Calculations on atomic S on the Ru(10-10) surface (1.4 S atoms/nm², most stable site) with rev-vdW-DF2 (remark: this method missed its lab check on pure metals) yield a sulfur chemisorption energy (gas reference: H₂S minus H₂, exothermic negative) of -2.82 eV.